Simulation summary

## FeGaAl (space group I4mm)
DFT-PBEsol results
min. optical phonon freq. at Γ (imag. as negative): 216.1 1/cm

## indium sesquioxide (In2O3) (space group Cmc2_1), +1.5% biaxial strain in the (001) plane
DFT-HSE06 results
remark: doubtful
directional harmonic mean hole mass ⟨1/m_h*⟩⁻¹: 2.843 m_0

## Sc2NiGaO6 (space group R3), on the lattice of Sc2NiAlO6
DFT-r2SCAN results
average nearest-neighbour interatomic distance: 1.945 Å
average of the 6 shortest interatomic distances from the Ga site: 1.972 Å

## HfTi4C4P (space group I4/mmm)
DFT-PBEsol results
density of states N(E) averaged over approximately E_F ± 0.2 eV: 0.249 states/eV per atom